Simulation summary

r²SCAN+rVV10 with HSE06 band edges gives tungsten at the tantalum position (W(Ta)) in TaAg3S4 (P-43m) a zero-phonon line energy E_ZPL for capture of an electron by the defect with charge +1 of 1.53 eV, a Franck–Condon relaxation energy on electron trapping by the +1 charge state of 0.07 eV, an Eem (radiative e⁻ capture, initial charge +1) of 1.45 eV and an emission FWHM at room temperature for electron capture in charge state +1 of 0.14 eV.

HSE06 predicts that the (010) ZnCu2GeSe2S2 surface (Fmm2) (Cu2Se2-terminated, with ZnGeS2 beneath, from the bulk band edges) has an ionisation energy of 5.9 eV.